| formula | symmetry | case | functional | calculated band gap E$_{g}$ [eV] |
|---|---|---|---|---|
| Br$_{6}$CaCs$_{2}$Y | P$\bar{6}$m2 | - | r2SCAN+rVV10 | 0.76 |
| CaAlGeH | P3m1 | - | r2SCAN+rVV10 | 0.77 |
| Ti3Sn | Cmcm | no spin | r2SCAN | 0.00 |
| Ag$_{2}$C$_{6}$CuN$_{6}$Na$_{3}$ | C2/m | - | HSE06 | 3.54 |
| FLiMo$_{2}$S$_{4}$ | P$\bar{3}$m1 | - | r2SCAN+rVV10 | 1.13 |
| FeKTe$_{2}$ | C2/m | - | HSE06 | 1.29 |
| Be$_{3}$EuO$_{4}$ | P$\bar{6}$2c | - | r2SCAN | 0.69 |
| CrO$_{4}$Ti | I4$_{1}$md | - | PBE | 0.00 |
| Li2SiO3 | Cc | - | r2SCAN | 6.02 |
| As$_{2}$CdCuLa | P3m1 | - | HSE06 | 0.51 |
| BiS$_{6}$Sn$_{2}$Tl | Pmn2$_{1}$ | - | HSE06 | 1.78 |
| F$_{3}$KPb | Cmcm | - | HSE06 | 4.72 |
| ZnGeF6 | Pnn2 | - | DD-RSH-CAM with spin-orbit coupling | 12.50 |
| Cs2Sb2O5 | P4/nmm | - | HSE06 | 3.52 |
| InLuN$_{2}$ | R$\bar{3}$m | - | HSE06 | 2.54 |
| cubic F$_{3}$MgNa | - | - | r2SCAN0 | 9.80 |
| Co$_{3}$NaO$_{12}$Ru$_{4}$ | Im$\bar{3}$ | - | r2SCAN | 0.00 |
| Be6O3N2 | R3m | - | PBE | 4.70 |
| As$_{2}$Cs$_{2}$GaNa | Ibam | - | HSEsol | 1.73 |
| AcCsO$_{2}$ | R$\bar{3}$m | - | r2SCAN+rVV10 | 2.76 |
| Cl$_{7}$GeLu | R$\bar{3}$ | - | HSEsol | 6.04 |
| AlBr$_{6}$Cs$_{2}$Na | Fm$\bar{3}$m | - | HSE06 | 3.80 |
| TlOH | R-3m | - | rev-vdW-DF2 | 0.07 |
| La$_{2}$Se$_{4}$Sn | I$\bar{4}$2d | - | HSE06 | 1.94 |